DFT results

We ran PBE on monoclinic V2Cd2O7 [C2/m, #12] and found that its mean distance from Cd to its 6 nearest neighbours is 2.339 Å.